Formula & Symmetry & System & Functional & Result \\
\hline
IrRh & Pmmm & -0.5% uniaxial strain along [001] & DFT-r2SCAN & length of lattice vector a 2.709 angstrom; b-axis lattice constant 3.838 angstrom; c-axis lattice parameter 8.075 angstrom; volumetric mass density 17.51 g/cm^3; average distance from each atom to its closest neighbor 2.685 angstrom; shortest center-to-vertex distance in the Rh coordination polyhedron 2.682 angstrom \\
Mo3O & P-31c & at 4.5 GPa & DFT-PBE & computed energy gap 0.0 eV \\